First-principles data

formula; case; method; remark; thermodynamic threshold energy at 0 K [eV]
gas-phase dissociative electron attachment e⁻ + SiMe(NC4H8) → SiMe⁻ + NC4H8; ligand: pyrrolidino; r2SCAN-D4//ωB97X-D3(BJ); not checked against measurements; 2.74
the gas-phase dissociative electron attachment e⁻ + MoO2Cl(OEt) → MoO2(OEt)⁻ + Cl; -; CCSD(T)//ωB97X-D3(BJ); "not checked against measurements; some of this molecule's thresholds have a large triples correction"; 2.41
the gas-phase dissociative electron attachment e⁻ + MnOBr2 → MnBr2 + O⁻; -; ωB97M-V//ωB97X-D3(BJ); "not checked against measurements; unsure, as CCSD(T) disagrees"; 0.65
gas-phase ion-pair formation e⁻ + SnH3(SMe) → SnH2(SMe)⁺ + H⁻ + e⁻; -; CCSD(T)//ωB97X-D3(BJ); not checked against measurements; 9.40